First-principles data

crystal	symmetry	case	method	remark	result
Ti4RhCo	P4/mmm	-	HISS	-	net magnetic moment 0.08 μB per atom
Ru1 V5 W4	-	slab cut parallel to the (101) plane, about 9 Å thick ({510} on the underlying cubic axes), with Cr for the outermost V	DFT-LDA	-	net magnetic moment 0.21 μB per atom
In1 O1	I4/mmm, no. 139	Pb atom occupying an In lattice site, 5.56% Pb	DFT-LDA	doubtful	net spin moment of the cell 0.234 μB; largest spin moment on one atom 0.081 μB
Mg2 N1 Sc6	Fm$\bar{3}$m, no. 225	-	DFT (PBEsol)	-	density of states within about 0.4 eV of the Fermi level 1.128 states/eV per atom
Ge4 Ni6 Ti1	P$\bar{6}$m2, no. 187	-	hybrid DFT (HSE06)	-	volume 12.6 Å³ per atom
Mn2 Si1 Y1	R3m, no. 160	(11$\bar{2}$0) surface, 7.7 Å film	DFT (r2SCAN)	doubtful	density of states within about 0.2 eV of the Fermi level 0.654 states/eV per atom; spin polarisation near the Fermi level 2.83 %; largest spin moment on one atom 3.176 μB
Ag3 Au1 Ba3	C2/m, no. 12	(001) surface, 15.9 Å film	rMS-RPBEl	-	work function 2.21 eV
fluorite-type PtSn$_2$	-	Mo atom occupying a Sn lattice site, 1 in 16	WC	doubtful: it includes the strain energy of another functional's geometry	substitution energy 1.91 eV
Cd9SnSe8	Cm	close pair	DFT (PBEsol)	-	interaction energy of the pair (negative for attraction) -1.613 eV
Cs1 Cu1 Se4	P2$_1$2$_1$2$_1$, no. 19	neutral Cu vacancy, 48-atom cell	WC	doubtful	net spin moment of the cell 0.005 μB; largest spin moment on one atom 0.001 μB
B4 Co2 La2 Rh3	Fmmm, no. 69	-	WC	-	density of states within about 0.4 eV of the Fermi level 0.412 states/eV per atom
Al2 Ga2 Mg1	I4/mmm, no. 139	-	PBEsol+D3(BJ)	-	density of states within about 0.2 eV of the Fermi level 0.304 states/eV per atom
Ag3 Ga3 Mg1	R$\bar{3}$, no. 148	(0001) surface, 10.4 Å film	OFR2	-	computed band gap 0.00 eV
Co3 Si1 U2	P6$_3$/mmc, no. 194	(10$\bar{1}$0) surface, 13.1 Å film	PET-OMat-S (machine-learned potential)	-	surface energy 1.95 J/m²
Mn2 Nb1 S6	-	As atom occupying a S lattice site (next to 1 Mn and 2 Nb) in a sheet, 1 in 18	MS-B86bl	-	density of states within about 0.4 eV of the Fermi level 0.317 states/eV per atom; spin polarisation near the Fermi level -56.52 %; largest spin moment on one atom 2.894 μB
ZrTiN	C2/m	(010) surface, 9.5 Å film	WC	-	work function 3.17 eV